crystal; system; method; remark; result
transition state of the gas-phase oxidative addition Ru(acac)2(CO) + N2H4 → Ru(acac)2(NH2)2(CO); "singlet path, step 1 of 2; acac: acetylacetonate"; ωB97X-D3(BJ); spin-contaminated; "magnitude of the imaginary frequency 217 cm-1; total Hirshfeld charge on the first reactant's atoms -0.29 e"
transition state of the gas-phase insertion SiH(N(CH3)2)3 + SiF2 → CH3N(CH3)Si(N(CH3)2)(SiHF2)N(CH3)CH3; singlet pathway; ωB97X-D3(BJ); -; "magnitude of the imaginary frequency 354 cm-1; total Hirshfeld charge on the first reactant's atoms 0.18 e"
second transition state for Sc–O bond cleavage in Sc(OH)2(H2O)-OSc(OH)2(H2O) (Sc2O3 cluster model) by HCl in aqueous solution; "3 further explicit waters, etchant at 1 mol/L, its parts already together, a path on which the metal first binds the new group; at this point: Sc-O breaks"; B3LYP-D4/C-PCM; -; magnitude of the imaginary frequency 76 cm-1
the transition state of the gas-phase ligand exchange Cu(dmap)2 + Al(CH3)3 → Cu(dmap)(CH3) + Al(dmap)(CH3)2; "doublet path; dmap: 1-dimethylamino-2-propoxide"; ωB97X-D3(BJ); -; "magnitude of the imaginary frequency 120 cm-1; Cu-Al distance (additional bond between the two reactants) 2.45 Å; Cu-Al Mayer bond order (additional bond between the two reactants) 0.21; Cu-C distance (additional bond between the two reactants) 2.60 Å; Cu-C Mayer bond order (additional bond between the two reactants) 0.18; total Hirshfeld charge on the first reactant's atoms 0.26 e"
first-order saddle point along the gas-phase silylation pathway from TaBr5 + Si2Cl6 to Ta(SiCl3)Br4 + SiBrCl3; singlet pathway; ωB97X-D3(BJ); -; "magnitude of the imaginary frequency 151 cm-1; Ta-Cl distance (additional bond between the two reactants) 2.57 Å; Ta-Cl Mayer bond order (additional bond between the two reactants) 0.52; total Hirshfeld charge on the first reactant's atoms 0.18 e"
the transition state of the gas-phase protolysis WCl6 + CH3SH → W(CH3S)Cl5 + HCl; singlet path; ωB97X-V; -; "magnitude of the imaginary frequency 507 cm-1; total Hirshfeld charge on the first reactant's atoms -0.09 e"
fourth transition state in the aqueous cleavage of the Si-N bond of Si(NH2)3-NHSiH3 (a cluster model of silicon nitride) by HF with H3PO4; "3 further explicit waters, etchant at 1 mol/L, its parts already together, associative path; at this point: H transfer"; B3LYP-D4/C-PCM; -; magnitude of the imaginary frequency 863 cm-1
the transition state of the gas-phase protolysis Rh(CH2CHCHCH2)Cp + CH3SH → Rh(CH2CHCHCH2)(CH3S) + CpH; singlet path; ωB97X-D3(BJ); -; "magnitude of the imaginary frequency 937 cm-1; total Hirshfeld charge on the first reactant's atoms 0.06 e"
transition state of the gas-phase oxidative addition RhCp + PH3 → RhH(PH2)Cp; step 2 of 2 on the triplet surface; ωB97X-D3(BJ); -; "magnitude of the imaginary frequency 113 cm-1; total Hirshfeld charge on the first reactant's atoms 0.09 e; net spin population on the first reactant's atoms 1.47"
the transition state of the gas-phase protolysis Pt(CH3)2(CO)2 + N2H4 → Pt(NH2NH)(CH3)(CO)2 + CH4; singlet path; ωB97X-D3(BJ); -; "magnitude of the imaginary frequency 1559 cm-1; total Hirshfeld charge on the first reactant's atoms -0.01 e"
transition state of the gas-phase protolysis Ru(C2H5)Cp(CO)2 + H2O2 → Ru(OOH)Cp(CO)2 + C2H6; step 1 of the 2-step singlet mechanism; ωB97X-D3(BJ); -; "magnitude of the imaginary frequency 1239 cm-1; Ru-H distance (additional bond between the two reactants) 2.02 Å; Ru-H Mayer bond order (additional bond between the two reactants) 0.15; C-O distance (additional bond between the two reactants) 2.02 Å; C-O Mayer bond order (additional bond between the two reactants) 0.25; total Hirshfeld charge on the first reactant's atoms 0.19 e"
the transition state of the gas-phase ligand exchange Mo((CH3)3CN)2Cl2 + AlH3 → MoH((CH3)3CN)2Cl + AlH2Cl; singlet path, step 2 of 2; ωB97X-D3(BJ); -; "magnitude of the imaginary frequency 171 cm-1; Mo-Al distance (additional bond between the two reactants) 2.80 Å; Mo-Al Mayer bond order (additional bond between the two reactants) 0.28; N-Al distance (additional bond between the two reactants) 2.53 Å; N-Al Mayer bond order (additional bond between the two reactants) 0.21; total Hirshfeld charge on the first reactant's atoms 0.08 e"
transition state of the gas-phase abstraction Ir(cod)Cp + CH3 → Ir(cyclo[CH2CH2CHCHCH2CHCHCH])Cp + CH4; "doublet path; cod: 1,5-cyclooctadiene"; ωB97X-D3(BJ); -; "magnitude of the imaginary frequency 1599 cm-1; total Hirshfeld charge on the first reactant's atoms 0.04 e; net spin population on the first reactant's atoms 0.46"
the transition state of the gas-phase insertion Si(CH3)4 + GeH2 → CH3GeH2Si(CH3)2CH3; singlet path; ωB97X-D3(BJ); -; "magnitude of the imaginary frequency 328 cm-1; total Hirshfeld charge on the first reactant's atoms 0.07 e"
gas-phase Pt(PF3)3 + CH4 → PtH(CH3)(PF3)3 oxidative addition transition state; singlet pathway; ωB97X-D3(BJ); -; "magnitude of the imaginary frequency 774 cm-1; total Hirshfeld charge on the first reactant's atoms 0.08 e"
the transition state of the gas-phase ligand exchange WOCl4 + In(CH3)3 → WO(CH3)Cl3 + In(CH3)2Cl; singlet path, step 2 of 2; ωB97X-D3(BJ); -; "magnitude of the imaginary frequency 55 cm-1; total Hirshfeld charge on the first reactant's atoms -0.18 e"
transition state of the gas-phase ligand exchange Rh(C2H4)2(acac) + Si2H6 → RhH(C2H4)2 + CH3C(O)CHC(CH3)OSiH2SiH3; "singlet path; acac: acetylacetonate"; ωB97X-D3(BJ); -; "magnitude of the imaginary frequency 113 cm-1; Rh-Si distance (additional bond between the two reactants) 2.78 Å; Rh-Si Mayer bond order (additional bond between the two reactants) 0.21; total Hirshfeld charge on the first reactant's atoms 0.18 e"
transition state in the aqueous cleavage of the Hf-O bond of Hf(OH)3-OZr(OH)3 (a cluster model of doped or mixed HfO2) by water; "3 further explicit waters, in pure water, hydrolysis; at this point: Hf-O breaks"; B3LYP-D4/C-PCM; -; magnitude of the imaginary frequency 74 cm-1
the transition state of the gas-phase reaction Ru(cymene) + C6H5OH → RuH(OC6H5)(cymene); "singlet path; second reactant: a molecular model of a phenolic hydroxyl; surface modeled: an oxidised carbon mask, or a resist; cymene: p-cymene"; ωB97X-D3(BJ); another of the model's groups binds in the highest saddle, which may lie too low; "magnitude of the imaginary frequency 1416 cm-1; Ru-C distance (shorter additional bond between the two reactants) 2.09 Å; Ru-C Mayer bond order (shorter additional bond between the two reactants) 0.44; Ru-C distance (longer additional bond between the two reactants) 2.27 Å; Ru-C Mayer bond order (longer additional bond between the two reactants) 0.51; total Hirshfeld charge on the first reactant's atoms 0.23 e"
the transition state of the gas-phase protolysis Sn(CH3)2Cl2 + HCl → Sn(CH3)Cl3 + CH4; singlet path; ωB97X-D3(BJ); -; "magnitude of the imaginary frequency 1159 cm-1; total Hirshfeld charge on the first reactant's atoms 0.18 e"
transition state for the gas-phase protolysis reaction Ti(CH3)Cl3 + N2H4 → Ti(NH2NH)Cl3 + CH4; singlet pathway; ωB97X-D3(BJ); -; "magnitude of the imaginary frequency 1477 cm-1; Ti-H distance (additional bond between the two reactants) 1.97 Å; Ti-H Mayer bond order (additional bond between the two reactants) 0.16; total Hirshfeld charge on the first reactant's atoms -0.28 e"
the transition state of the gas-phase protolysis WH2Cp2 + CH3CH2OH → WH2(CH3CH2O)Cp + CpH; singlet path; ωB97X-D3(BJ); -; "magnitude of the imaginary frequency 1323 cm-1; total Hirshfeld charge on the first reactant's atoms 0.02 e"
the transition state of the gas-phase addition RuOF4 + H2S → Ru(OH)(SH)F4; singlet path; ωB97X-D3(BJ); spin-contaminated; "magnitude of the imaginary frequency 1191 cm-1; total Hirshfeld charge on the first reactant's atoms -0.21 e; magnitude of the net spin population on the first reactant's atoms 0.00"
the first transition state in the aqueous cleavage of the Zn-O bond of Zn(OH)(H2O)2-OZn(OH)(H2O)2 (a cluster model of an oxide of In, Ga, Zn or Sn, such as IGZO or ITO) by H2PO4⁻; "3 further explicit waters, etchant at 1 mol/L, a path on which the metal first binds the new group; at this point: Zn-O forms"; B3LYP-D4/C-PCM; -; "magnitude of the imaginary frequency 87 cm-1; Zn-O distance (forming bond) 2.697 Å"
transition state of the gas-phase reaction MoO2(acac)2 + SiH3NHSiH3 → MoO2(N(SiH3)2)(acac) + Hacac; "singlet path; second reactant: a molecular model of an imide bridge; surface modeled: silicon nitride; Hacac: acetylacetone (enol), acac: acetylacetonate"; ωB97X-V; -; "magnitude of the imaginary frequency 934 cm-1; total Hirshfeld charge on the first reactant's atoms 0.06 e"
the first transition state in the aqueous cleavage of the Ti-N bond of Ti(OH)3-NH2 (a cluster model of the oxidised surface of a nitride of Ti) by HF; "3 further explicit waters, etchant at 1 mol/L, a path on which the metal first binds the new group; at this point: Ti-F forms"; B3LYP-D4/C-PCM; -; "magnitude of the imaginary frequency 97 cm-1; angle between the forming bond and the bond to the leaving group 75 degrees"
transition state of the gas-phase oxygen transfer Ir(hfac)(CO) + N2O → IrO(hfac)(CO) + N2; "singlet path; hfac: hexafluoroacetylacetonate"; ωB97X-D3(BJ); -; "magnitude of the imaginary frequency 878 cm-1; Ir-N distance (additional bond between the two reactants) 2.97 Å; Ir-N Mayer bond order (additional bond between the two reactants) 0.18; total Hirshfeld charge on the first reactant's atoms -0.10 e"
transition state of the gas-phase oxidative addition Rh(C2H4)(acac) + H2S → RhH(C2H4)(acac)(SH); "singlet path; acac: acetylacetonate"; ωB97X-D3(BJ); -; "magnitude of the imaginary frequency 508 cm-1; total Hirshfeld charge on the first reactant's atoms 0.14 e"
activated complex in the gas-phase protolytic reaction ReF6 + HN(CH3)2 → Re(N(CH3)2)F5 + HF; doublet PES; ωB97X-D3(BJ); -; "magnitude of the imaginary frequency 372 cm-1; total Hirshfeld charge on the first reactant's atoms -0.20 e; net spin population on the first reactant's atoms 1.01"
transition state of the gas-phase oxidative addition TaHCp2 + NH3 → TaH2(NH2)Cp2; triplet channel; ωB97X-D3(BJ); -; "magnitude of the imaginary frequency 1058 cm-1; H-H distance (additional bond between the two reactants) 0.97 Å; H-H Mayer bond order (additional bond between the two reactants) 0.49; total Hirshfeld charge on the first reactant's atoms 0.06 e; net spin population on the first reactant's atoms 1.83"
transition state of the gas-phase silylation Co(EtCp)2 + SiH4 → Co(EtCp)(SiH3) + EtCpH; "quartet path; EtCpH: 1-ethylcyclopentadiene"; ωB97X-D3(BJ); -; "magnitude of the imaginary frequency 1395 cm-1; Co-H distance (additional bond between the two reactants) 1.92 Å; Co-H Mayer bond order (additional bond between the two reactants) 0.18; total Hirshfeld charge on the first reactant's atoms 0.10 e; net spin population on the first reactant's atoms 2.94"
TS1 (aqueous Sc–O cleavage by HF2⁻, Sc(OH)2(H2O)-OSc(OH)2(H2O) cluster model of Sc2O3); "3 further explicit waters, etchant at 1 mol/L, a path on which the metal first binds the new group; at this point: Sc-F forms"; B3LYP-D4/C-PCM; -; "magnitude of the imaginary frequency 112 cm-1; angle between the forming bond and the bond to the leaving group 76 degrees"